Calculated properties

Calculations on ZrWMoN2 (Cc) with DFT-PBEsol yield a bulk modulus of 302 GPa.
With DFT (r2SCAN), we obtain for Ta4V4GaGe3 (P2/m) a bulk modulus of 201 GPa.
Calculations on MnFe2ZnN (P4/mmm) with PET-OMat-S (machine-learned potential) yield a bulk modulus of 97 GPa.
With DFT-PBEsol, we obtain for ZnIr2Sn2 (P-3m1) a bulk modulus of 159 GPa.
With MACE-MPA-0 (machine-learned potential), we obtain for Sc3Ni4Ge2Si2 (Immm) a bulk modulus of 133 GPa.
Calculations on GaAlBAs3 (Cm) with DFT-PBEsol yield a bulk modulus of 86 GPa.
Calculations on SnSi3Ge4C8 (Fmm2) with PET-OMat-S (machine-learned potential) yield a bulk modulus of 171 GPa.
With DFT-PBEsol, we obtain for Nb2Ni2GeSi (Pmc21) a bulk modulus of 216 GPa.
With PET-OMat-S (machine-learned potential), we obtain for RhPdBi4 (P4/mmm) a bulk modulus of 85 GPa.
Calculations on AlIn4P2Sb3 (Cm) with PET-OMat-S (machine-learned potential) yield a bulk modulus of 46 GPa.
Calculations on Nb3Mo4 (R-3) with MACE-MPA-0 (machine-learned potential) yield a bulk modulus of 265 GPa.
With DFT-PBEsol, we obtain for Y2NiF8 (C2/m) a bulk modulus of 95 GPa.
With DFT-PBEsol, we obtain for Cu2HgSiS2Se2 (Fmm2) a bulk modulus of 75 GPa.
With DFT-PBEsol, we obtain for HfZrSn (Pnma) a bulk modulus of 120 GPa.
With MACE-MPA-0 (machine-learned potential), we obtain for Fe2Ir3RhPt3 (Cm) (remark: not the ground state) a bulk modulus of 277 GPa.
With MACE-MPA-0 (machine-learned potential), we obtain for Zr3Ni4Si2Ge2 (Cm) a bulk modulus of 161 GPa.